DFT results

| compound | symmetry | case | method | result |
|---|---|---|---|---|
| KLiCdSe2 | C2/m | - | SevenNet-0 (machine-learned potential) | bulk elastic modulus 23 GPa |
| Cu2CdGeS2Te2 | Ama2 | +0.8% biaxial strain in the (100) plane | PBEsol | electronic density of states near the Fermi level (within about 0.4 eV) 0.177 states/eV per atom; energy difference ΔE with respect to the unstrained lattice 1.002 meV per atom; avg. in-plane stress (+ = tension) 0.845 GPa |
| SiN2 | Pa-3 | -1.2% biaxial strain in the (001) plane | optB86b-vdW | CBM effective mass 0.69 m₀ |
| Ru2AgCu3 | Amm2 | - | HSE06 | electronic density of states near the Fermi level (within about 0.2 eV) 0.614 states/eV per atom |